## LaNi2BiAs (space group P4/nmm)
r²SCAN results
As-4p N(EF) per eV per As atom: 0.18